DFT results

compound; symmetry; case; theory; result; expt.
MoMg3N4; No. 31; -; HSE06 with spin-orbit coupling where it matters, over all directions; electron effective mass m* 3.51 m_e; -
Al2Sr2SiO7; No. 4; -; DD-RSH-CAM with spin-orbit coupling; calculated bandgap 8.22 eV; Al2Sr2SiO7 (tetragonal, P-421m): optical gap = 5.72 eV (powder, host absorption edge, undoped, diffuse reflectance)
HfMoAl6; P4/mmm; (101) surface; r2SCAN; surface formation energy 1.67 J/m^2; -
A15 Mo3Si; Pm-3n; (221) surface; r2SCAN; work function 4.16 eV; -
Y2O4(10-11) surface; No. 164; -; r2SCAN; surface formation energy 0.39 J/m^2; -
MgZnS2; P-4m2; -; a fit to the RPA's screening (on r²SCAN's bands); range-separation parameter μ 1.23 Å⁻¹; -
Ta2Ba2O7; No. 63; -; Boltzmann equation in r²SCAN; "off-diagonal fraction κOD/κL at 300 K (BTE, r2SCAN) 14.36 %; mode-averaged phonon linewidth normalized by frequency at 300 K with the r2SCAN meta-GGA 2.9 %; average κL (r2SCAN, 300 K) 3.47 W m-1 K-1"; -
Ca3Ni2Sn7; Cmmm; -; r²SCAN+rVV10; formation energy from the elements -0.47 eV per atom; -